According to rVV10, ScBi₂AsSe₄Te₂ in No. 8 (remark: doubtful) has an orientationally averaged effective hole mass (harmonic average) of 0.404 m_e.

At the DFT (PBEsol) level, Ag2Pb2BrCl5 in Cm (remark: doubtful) shows an orientationally averaged effective hole mass (harmonic average) of 1.115 m_e.

At the r2SCAN meta-GGA level, Pb5SeTe4 in C2/m (remark: doubtful) shows an orientationally averaged effective hole mass (harmonic average) of 0.135 m_e.

At the BLYP level, Zn6Te5Se in Cm shows an orientationally averaged effective hole mass (harmonic average) of 0.200 m_e.

According to optB86b-vdW, SrZn₂O₃ in No. 71 has an orientationally averaged effective hole mass (harmonic average) of 1.026 m_e.

According to DFT (PBEsol), CsZnInBr₆ in No. 149 has an orientationally averaged effective hole mass (harmonic average) of 1.548 m_e, a G_VRH of 6.00 GPa, a modulus of elasticity (Hill average) of 15.91 GPa, a C11 of 29.63 GPa, a C12 of 13.34 GPa and a C13 of 9.97 GPa.

According to DFT (PBEsol), CsNaSn₂O₃ in No. 5 has an orientationally averaged effective hole mass (harmonic average) of 0.660 m_e, a G_VRH of 6.69 GPa, a modulus of elasticity (Hill average) of 17.66 GPa, a Poisson's ratio (Voigt–Reuss–Hill average) of 0.319 and a longitudinal sound speed in the polycrystalline material of 2.396 km/s.

According to MVS, Ca₃LaY₃O₉ in No. 146 (remark: doubtful) has an orientationally averaged effective hole mass (harmonic average) of 2.309 m_e.

At the HISS level, ordered Cd₀.₂₅Hg₀.₇₅Se₀.₂₅Te₀.₇₅ in No. 160 shows an orientationally averaged effective hole mass (harmonic average) of 0.102 m_e.

According to r2SCAN+D3(BJ), SiSbH in No. 160 (remark: doubtful: two programs disagree under rev-vdW-DF2) has an orientationally averaged effective hole mass (harmonic average) of 0.255 m_e.

According to MS2, ordered Mg₀.₂Cd₀.₈Se in No. 119 has an orientationally averaged effective hole mass (harmonic average) of 0.315 m_e.

At the rVV10 level, ordered VSeBr₀.₇₅Cl₀.₂₅ in No. 8 (remark: doubtful) shows an orientationally averaged effective hole mass (harmonic average) of 1.736 m_e.